DFT results

When carbon substituting for oxygen together with added hydrogen near the amorphous HfO2/amorphous InGaZn4O7 interface (6.2 Å into the amorphous InGaZn4O7 from interface 1) is calculated with r²SCAN (remark: one site in one model; includes a wider rearrangement of the stack; an unsure charge correction; not checked against measurements), the Eb (positive if bound) vs. interstitial H 5.8 Å into amorphous InGaZn4O7, EF at the valence band maximum of amorphous InGaZn4O7 is 0.26 eV, the H dissociation energy to interstitial H 5.8 Å into a-InGaZn4O7, EF at mid-gap of a-InGaZn4O7 is 0.26 eV and the Eb (positive if bound) vs. interstitial H 5.8 Å into amorphous InGaZn4O7, EF at the conduction band minimum of amorphous InGaZn4O7 is 0.26 eV.